Computed values

hybrid DFT (HSE06) predicts that BaThS6 [Pm-3] has a computed bandgap of 1.67 eV.